Calculated properties

formula & system & method & remark & transition-state energy relative to the separated reactants [eV] & ΔE‡ (from the adsorbed state) [eV] & reaction energy before product desorption, relative to the separated reactants [eV] & reaction energy including product desorption, relative to the separated reactants [eV] \\
\hline
non-crystalline SiO$_{2}$ with 4.1 surface OH groups per square nanometer & reaction O-H* + MoO2Cl2 → O-MoO2Cl* + HCl at a full inhibitor layer of ethanol (bound by EtOH + OH* → C2H5O* + H2O; 3.4 per nm²), 1.45 nm² cell & HSE06-D3(BJ)//r²SCAN+rVV10 & not checked against measurements; one patch of a glass that a learned potential made; the slab has a lower form & 0.67 & 1.37 & 0.14 & -0.03 \\